At the PBEsol level, orthorhombic TaNbO<sub>5</sub> [Pmc2<sub>1</sub>] ((010)-plane biaxial strain: +1.2%) shows a lattice constant a of 3.601 angstrom, a unit cell dimension c of 12.12 angstrom, a theoretical density of 4.732 g/cm³, a mean distance to the closest neighbouring atom of 1.856 angstrom, a min. Ta–1NN distance of 1.814 angstrom and a maximum first-shell bond length around tantalum of 2.048 angstrom.
According to PBEsol, monoclinic ordered W<sub>0.25</sub>Mo<sub>0.75</sub> [P2/m] (+2.4% uniaxial strain parallel to [001]) has an atomic volume of 16 A^3/atom.
At the MACE-MPA-0 (machine-learned potential) level, monoclinic ordered Sn<sub>0.4</sub>Si<sub>0.6</sub>C [Cm] (+1.2% uniaxial strain parallel to [010]) shows an atomic volume of 13 A^3/atom.
According to AM05, monoclinic Co<sub>3</sub>Cu<sub>2</sub> [C2/m] ((100)-plane biaxial strain: -0.8%) has an atomic volume of 11 A^3/atom.